At the r2SCAN+rVV10 level, the etch step (*Ge)(*Si)SiF2 + HF(g) → (*Ge)SiF3 + *SiH (HF breaking the Si-Si back bond; once the site has reacted with 1 F2; Ge in place of one of the site's Si neighbours) on Si(100)-(2×1):F with one F per dimer atom (computational cell spanning 1.18 nm² in the surface plane) shows a length of the new Si-F bond in the product of 1.57 Å and a length of the new Si-H bond in the product of 1.49 Å.

According to rev-vdW-DF2, CCN adsorbed on the Ir (211) facet has a net Bader charge on the adsorbate of -0.65 e, a work function change on adsorption (one adsorbate per 1.09 nm²) of 0.07 eV and a highest harmonic wavenumber of the adsorbate of 1850 cm-1.

At the rev-vdW-DF2 level, a 4-layer stack of InSe in AbbA BccB CaaC AbbA stacking (anion positions in capital letters, lowest atomic plane first) (remark: not checked against measurements) shows a valence band maximum relative to the vacuum above of -5.637 eV and a conduction band minimum relative to the vacuum above of -5.042 eV.

According to PBEsol ΔSCF on r2SCAN geometries, the (Y_Hf + V_O) complex in ordered Hf0.5Zr0.5O2 (Pc, no. 7) (polar orthorhombic phase, Hf and Zr in alternate (001) planes, charge +1, on the O site with 2 Hf at 2.04 to 2.13 Å and 1 Zr at 2.17 Å, atom: Zr with 6 O at 2.01 to 2.18 Å, 2.4 Å from the defect) (remark: such values missed their lab check, which had only other elements) has a core-level Zr 3d binding-energy shift (relative to the perfect crystal) of 0.16 eV.